DFT (r2SCAN) predicts that clinoenstatite (MgSiO3) has a square root of the per-axis mean-square displacement (MSD) of Mg at 298 K of 0.074 Å, a square root of the per-axis mean-square displacement (MSD) of Si at 298 K of 0.059 Å and a square root of the per-axis mean-square displacement (MSD) of O at 298 K of 0.074 Å. DFT (r2SCAN) gives orthorhombic SrH2 a square root of the per-axis mean-square displacement (MSD) of Sr at 298 K of 0.097 Å and a square root of the per-axis mean-square displacement (MSD) of H at 298 K of 0.167 Å. DFT (r2SCAN) gives GaP3O9 (P21/c) a square root of the per-axis mean-square displacement (MSD) of Ga at 298 K of 0.074 Å, a square root of the per-axis mean-square displacement (MSD) of P at 298 K of 0.079 Å and a square root of the per-axis mean-square displacement (MSD) of O at 298 K of 0.108 Å. r2SCAN+rVV10 predicts that Na6CaI8 (Fm-3m) has a square root of the per-axis mean-square displacement (MSD) of Na at 298 K of 0.177 Å, a square root of the per-axis mean-square displacement (MSD) of Ca at 298 K of 0.150 Å and a square root of the per-axis mean-square displacement (MSD) of I at 298 K of 0.152 Å. DFT (r2SCAN) gives Ba2MgSeO6 (Fm-3m) a square root of the per-axis mean-square displacement (MSD) of Ba at 298 K of 0.066 Å, a square root of the per-axis mean-square displacement (MSD) of Mg at 298 K of 0.084 Å, a square root of the per-axis mean-square displacement (MSD) of Se at 298 K of 0.053 Å and a square root of the per-axis mean-square displacement (MSD) of O at 298 K of 0.076 Å. r2SCAN+rVV10 predicts that Ca3Sb2 (P-3m1) has a square root of the per-axis mean-square displacement (MSD) of Ca at 298 K of 0.138 Å and a square root of the per-axis mean-square displacement (MSD) of Sb at 298 K of 0.125 Å. r2SCAN+rVV10 gives RbHf2Br9 (P2/c) a square root of the per-axis mean-square displacement (MSD) of Rb at 298 K of 0.233 Å, a square root of the per-axis mean-square displacement (MSD) of Hf at 298 K of 0.135 Å and a square root of the per-axis mean-square displacement (MSD) of Br at 298 K of 0.167 Å. r2SCAN+U predicts that Y2NiB4O10 (P21/c) has a square root of the per-axis mean-square displacement (MSD) of Y at 298 K of 0.056 Å, a square root of the per-axis mean-square displacement (MSD) of Ni at 298 K of 0.059 Å, a square root of the per-axis mean-square displacement (MSD) of B at 298 K of 0.059 Å and a square root of the per-axis mean-square displacement (MSD) of O at 298 K of 0.062 Å. r2SCAN+rVV10 gives C4H8Cl2CoO2 (C2/c) a square root of the per-axis mean-square displacement (MSD) of Co at 298 K of 0.118 Å, a square root of the per-axis mean-square displacement (MSD) of H at 298 K of 0.197 Å, a square root of the per-axis mean-square displacement (MSD) of C at 298 K of 0.136 Å, a square root of the per-axis mean-square displacement (MSD) of O at 298 K of 0.135 Å and a square root of the per-axis mean-square displacement (MSD) of Cl at 298 K of 0.134 Å. DFT (r2SCAN) predicts that Li2CeN2 (P-3m1) has a square root of the per-axis mean-square displacement (MSD) of Li at 298 K of 0.118 Å, a square root of the per-axis mean-square displacement (MSD) of Ce at 298 K of 0.065 Å and a square root of the per-axis mean-square displacement (MSD) of N at 298 K of 0.082 Å. r2SCAN+U predicts that CaFe2(P2O7)2 (P-1) has a square root of the per-axis mean-square displacement (MSD) of Ca at 298 K of 0.118 Å, a square root of the per-axis mean-square displacement (MSD) of Fe at 298 K of 0.074 Å, a square root of the per-axis mean-square displacement (MSD) of P at 298 K of 0.071 Å and a square root of the per-axis mean-square displacement (MSD) of O at 298 K of 0.097 Å. DFT (r2SCAN) gives Zn2As2O7 (C2/c) a square root of the per-axis mean-square displacement (MSD) of Zn at 298 K of 0.093 Å, a square root of the per-axis mean-square displacement (MSD) of As at 298 K of 0.079 Å and a square root of the per-axis mean-square displacement (MSD) of O at 298 K of 0.112 Å. DFT (r2SCAN) predicts that Sm2SCl4 (C2/c) has a square root of the per-axis mean-square displacement (MSD) of Sm at 298 K of 0.096 Å, a square root of the per-axis mean-square displacement (MSD) of S at 298 K of 0.094 Å and a square root of the per-axis mean-square displacement (MSD) of Cl at 298 K of 0.123 Å. r2SCAN+rVV10 gives GdTe (Fm-3m) a square root of the per-axis mean-square displacement (MSD) of Gd at 298 K of 0.114 Å and a square root of the per-axis mean-square displacement (MSD) of Te at 298 K of 0.101 Å. DFT (r2SCAN) predicts that La4Al2O9 (P21/c) has a square root of the per-axis mean-square displacement (MSD) of La at 298 K of 0.071 Å, a square root of the per-axis mean-square displacement (MSD) of Al at 298 K of 0.067 Å and a square root of the per-axis mean-square displacement (MSD) of O at 298 K of 0.092 Å. DFT (r2SCAN) predicts that LaPtGe (I41md) has a square root of the per-axis mean-square displacement (MSD) of La at 298 K of 0.096 Å, a square root of the per-axis mean-square displacement (MSD) of Pt at 298 K of 0.094 Å and a square root of the per-axis mean-square displacement (MSD) of Ge at 298 K of 0.099 Å. r2SCAN+U gives Ni2MnGeO6 (R3) a square root of the per-axis mean-square displacement (MSD) of Ni at 298 K of 0.059 Å, a square root of the per-axis mean-square displacement (MSD) of Mn at 298 K of 0.051 Å, a square root of the per-axis mean-square displacement (MSD) of Ge at 298 K of 0.054 Å and a square root of the per-axis mean-square displacement (MSD) of O at 298 K of 0.064 Å. DFT (r2SCAN) gives Mg2Sn3O8 (C2/m) a square root of the per-axis mean-square displacement (MSD) of Mg at 298 K of 0.081 Å, a square root of the per-axis mean-square displacement (MSD) of Sn at 298 K of 0.065 Å and a square root of the per-axis mean-square displacement (MSD) of O at 298 K of 0.077 Å. DFT (r2SCAN) predicts that SrRh2B2 (Fddd) has a square root of the per-axis mean-square displacement (MSD) of Sr at 298 K of 0.084 Å, a square root of the per-axis mean-square displacement (MSD) of Rh at 298 K of 0.063 Å and a square root of the per-axis mean-square displacement (MSD) of B at 298 K of 0.081 Å. r2SCAN+rVV10 gives YCuTe2 (P3m1) a square root of the per-axis mean-square displacement (MSD) of Y at 298 K of 0.099 Å, a square root of the per-axis mean-square displacement (MSD) of Cu at 298 K of 0.123 Å and a square root of the per-axis mean-square displacement (MSD) of Te at 298 K of 0.096 Å. r2SCAN+rVV10 gives CuAu-I-type Ga2SbAs a square root of the per-axis mean-square displacement (MSD) of Ga at 298 K of 0.100 Å, a square root of the per-axis mean-square displacement (MSD) of Sb at 298 K of 0.092 Å and a square root of the per-axis mean-square displacement (MSD) of As at 298 K of 0.091 Å. r2SCAN+rVV10 predicts that KPb2Cl5 (P21/c) has a square root of the per-axis mean-square displacement (MSD) of K at 298 K of 0.167 Å, a square root of the per-axis mean-square displacement (MSD) of Pb at 298 K of 0.136 Å and a square root of the per-axis mean-square displacement (MSD) of Cl at 298 K of 0.145 Å. r2SCAN+rVV10 gives Ho2CdS4 spinel a square root of the per-axis mean-square displacement (MSD) of Ho at 298 K of 0.099 Å, a square root of the per-axis mean-square displacement (MSD) of Cd at 298 K of 0.108 Å and a square root of the per-axis mean-square displacement (MSD) of S at 298 K of 0.099 Å. r2SCAN+U gives CaNi2O4 (P2/c) a square root of the per-axis mean-square displacement (MSD) of Ca at 298 K of 0.080 Å, a square root of the per-axis mean-square displacement (MSD) of Ni at 298 K of 0.061 Å and a square root of the per-axis mean-square displacement (MSD) of O at 298 K of 0.078 Å.